Al3Co2Ni in P4/mmm
functional: AM05
volume per atom: 11.4 Å3/atom

ordered CdSe0.2Te0.8 in Imm2
functional: DFT-r2SCAN
remark: without LO-TO splitting
maximum zone-center phonon frequency (no LO-TO splitting): 177 cm-1

MgS4V2 in C2/m, at the lattice parameters of MgV2Se4
functional: DFT-PBEsol
DOS within ~0.2 eV of EF: 0.580 states/eV per atom
spin polarisation near the Fermi level: -13.14 %
maximum spin magnetic moment on a single atom: 0.153 μB

C49 TiSi2 in Cmcm, +1% biaxial strain in the (100) plane
functional: WC
theoretical band gap: 0.00 eV
experiment: unstrained TiSi2 (C49, Cmcm): band gap 0 eV (metallic, no gap)

Se2TlY in P6_3/mmc, ε_biax = -1% in the (0001) plane
functional: DFT-r2SCAN
strain along the (0001) plane normal: 0.683 %

BeSSe4Zn4 in R3m
functional: DFT-HSE06
remark: without LO-TO splitting
maximum zone-center phonon frequency (no LO-TO splitting): 536 cm-1

half-Heusler GaPtTa
functional: PBEsol on HSE06 bands with spin–orbit coupling
isotropically averaged electron mobility μe at 300 K: 541.9 cm² V⁻¹ s⁻¹
directionally averaged hole mobility at 300 K: 225.9 cm² V⁻¹ s⁻¹

CdZn3S3Se in R3m
functional: DFT-PBEsol
volume per atom: 21.3 Å3/atom